Compound & Case & Theory & Remark & Result \\
\hline
amorphous HfO2 with 6.7 OH per nm² & inhibitor layer of dichlorodimethylsilane (bound by SiMe2Cl2 + H* → SiC2H6Cl* + HCl), 1.19 nm² cell & optB88-vdW//r²SCAN+rVV10 & r2SCAN+rVV10 missed its lab check on layers' densities and losses; one patch of a glass that a learned potential made & saturation coverage (until sites run out or further molecules gain over 1.1 eV less than the first) 3.3 molecules per nm² \\
amorphous MoO3 with 4.1 OH per nm² (a model of molybdenum's native oxide) & dicarbonyl(methylcyclopentadienyl)(nitrosyl)molybdenum adsorbed, 1.46 nm² cell, gas at 10 Pa & transition-state theory on HSE06-D3(BJ)//r²SCAN+rVV10 & not checked against measurements; one patch of a glass that a learned potential made & log10 of the equilibrium fractional coverage by the intact molecule, ignoring reactions (250 °C) -5.1 \\
TiN(100) (clean surface) & GaCl3 adsorbed on a full inhibitor layer of butanethiol (bound by BuSH → C4H9S* + ½ H2; 5.6 per nm²), 1.78 nm² cell, gas at 10 Pa & transition-state theory on rev-vdW-DF2//r²SCAN+rVV10 & not checked against measurements; the reference layer relaxed to a lower form; with estimated vibrations & log10 of the equilibrium fractional coverage by the intact molecule, ignoring reactions (250 °C) -9.9 \\
native-oxide model for ruthenium consisting of a disordered RuO$_2$ layer on Ru(0001) with 3.8 OH per square nanometre & full inhibitor layer of 3-hexyne (bound by hexyne → C6H10*), 1.57 nm² cell, 0.6 molecules per nm² & r²SCAN+rVV10 & one more molecule would fit; one patch of a glass that a learned potential made & mean length of the C-O bonds to the surface 1.35 Å; mean Bader charge of a molecule's largest adsorbed fragment 1.42 e; change in the cell's dipole moment from the uninhibited surface (positive if its positive end points outward) 0.80 e Å \\
W (110), bare & reaction MoCl5 → MoCl5* (between the inhibitors) at a full inhibitor layer of CF3C2H4SH (bound by CF3C2H4SH → C3H4SF3* + ½ H2; 6.1 per nm²), less one molecule per cell,, 1.48 nm² cell, gas at 10 Pa & transition-state theory on optB88-vdW//r²SCAN+rVV10 & not checked against measurements; from a constrained structure, not a true saddle; the inhibitors move aside, over an unknown barrier; the reference layer relaxed to a lower form; the top may be a constrained point on the way into the layer; with estimated vibrations & log10 of the rate constant of the reaction from the adsorbed state in s⁻¹ (400 °C) -0.1 \\
native oxide of Co metal (wurtzite CoO(0001) model, 5.7 bridging OH groups per nm²) & reaction RuCpEt(CO)2 → Ru(C5H5)(CO)2* + Et* (RuCpEt(CO)2 = dicarbonyl(cyclopentadienyl)(ethyl)ruthenium), 1.40 nm² cell, gas at 10 Pa & transition-state theory on r²SCAN+rVV10 & this method missed its lab check on sticking probabilities; a lower path may exist; the product can fall back, so it assumes a further step that takes 1 s; the saddle may be that of another motion; with estimated vibrations & log10 of the net rate per site in s⁻¹, ignoring competing reactions (150 °C) -19.4; log10 of the net rate per site in s⁻¹, ignoring competing reactions (250 °C) -18.6; log10 of the net rate per site in s⁻¹, ignoring competing reactions (350 °C) -18.0; log10 of the net rate per site in s⁻¹, ignoring competing reactions (450 °C) -17.6 \\
a-Al$_2$O$_3$ with a surface OH coverage of 7.2 per nm² & H2 adsorbed on a full inhibitor layer of 1-octanethiol (bound by OctSH + OH* → C8H17S* + H2O; 4.5 per nm²), 1.11 nm² cell, gas at 10 Pa & transition-state theory on HSE06-D3(BJ)//r²SCAN+rVV10 & r2SCAN+rVV10 missed its lab check on layers' densities and losses; one patch of a glass that a learned potential made; the slab has a lower form & log10 of the equilibrium fractional coverage by the intact molecule, ignoring reactions (250 °C) -9.1 \\
amorphous Si$_2$N$_2$O (1.7 NH$_2$/nm², 3.4 OH/nm², 3.4 NH/nm²) & reaction O-H* + Ru(EtCp)2 → O-Ru(EtCp)* + EtCpH (Ru(EtCp)2 = bis(ethylcyclopentadienyl)ruthenium) at a full inhibitor layer of (dimethylamino)trimethylsilane (bound by SiMe3(NMe2) + H* → SiC3H9* + C2H7N; 2.5 per nm²), 1.18 nm² cell, gas at 10 Pa & transition-state theory on rev-vdW-DF2//r²SCAN+rVV10 & not checked against measurements; from a constrained structure, not a true saddle; its edge-sharing tetrahedra may be unusually reactive; one patch of a glass that a learned potential made; the slab has a lower form; with estimated vibrations & log10 of the rate constant of the reaction from the adsorbed state in s⁻¹ (250 °C) -34.9 \\
α-cristobalite SiO$_2$(101) surface with a single-silanol density of 4.9 nm⁻² & reaction O-H* + HfCl4 → O-HfCl3* + HCl at a full inhibitor layer of (dimethylamino)trimethylsilane (bound by SiMe3(NMe2) + H* → SiC3H9* + C2H7N; 2.5 per nm²), 1.63 nm² cell & r²SCAN+rVV10 & not checked against measurements; from a constrained structure, not a true saddle; the true top may be higher & transition-state energy (relative to the separated reactants) 0.29 eV; shift of the transition-state energy by the inhibitor (inhibited less uninhibited surface, each at its best site) 1.09 eV \\
O-precovered Ru(0001) (θ = 0.25 ML, hcp hollows, 2×2 structure) & tricarbonyl(trimethylenemethane)ruthenium adsorbed on a full inhibitor layer of aniline (bound by aniline → C6H6N* + ½ H2; 4.0 per nm²), less one molecule per cell,, 1.76 nm² cell & transition-state theory on rev-vdW-DF2//r²SCAN+rVV10 & not checked against measurements; with estimated vibrations & Arrhenius activation energy of molecular desorption (250 °C) 0.71 eV; log10 of the rate constant of molecular desorption in s⁻¹ (150 °C) 9.1; log10 of the rate constant of molecular desorption in s⁻¹ (250 °C) 10.7; log10 of the rate constant of molecular desorption in s⁻¹ (350 °C) 11.8 \\
Cu (110), bare & reaction [C4H9S]* + HfCl4 → Cl* + [C4H9S]HfCl3 at a full inhibitor layer of butanethiol (bound by BuSH → C4H9S* + ½ H2; 5.6 per nm²), 1.08 nm² cell, gas at 10 Pa & transition-state theory on r²SCAN+rVV10 & not checked against measurements; from a constrained structure, not a true saddle; the top may be a constrained point on the way into the layer; with estimated vibrations & Arrhenius activation energy of the reaction from the adsorbed state (250 °C) 1.46 eV; log10 of the prefactor of the reaction from the adsorbed state in s⁻¹ (250 °C) 12.1; log10 of the rate constant of the reaction from the adsorbed state in s⁻¹ (250 °C) -2.0; log10 of the reaction probability per collision (250 °C) -16.4 \\
Cu2O(100) with 5.6 bridging OH per nm² (a model of copper's native oxide), carrying the product of Ru(C6H6)(chd) → C12H13Ru* + H* (by C-H scission, and then H2O leaves to the gas, taking the surface's OH with it) & reaction Ru(chd)(C6H5)* + H2 → Ru(C6H5)(H2)* + chd (with the co-reactant's H-H bond parted), 1.43 nm² cell, gas at 10 Pa & transition-state theory on r²SCAN+rVV10 & not checked against measurements; a higher saddle may lie on the way; a lower path may exist; an unconfirmed saddle; the precursor's own reaction is doubtful; the saddle may be that of another motion; with estimated vibrations & log10 of the net rate per site in s⁻¹, ignoring competing reactions (150 °C) -9.9; log10 of the net rate per site in s⁻¹, ignoring competing reactions (250 °C) -7.2; log10 of the net rate per site in s⁻¹, ignoring competing reactions (350 °C) -5.4; log10 of the net rate per site in s⁻¹, ignoring competing reactions (450 °C) -4.1 \\